{"compound": "RbNbI4Cl2", "space_group": "P-1", "method": "PET-OMAD-S (machine-learned potential)", "remark": "doubtful: the cell and its end members may not have kept one structure", "energy of mixing from RbNbCl6 and RbNbI6 in the R-3 structure [meV/atom]": 7.770}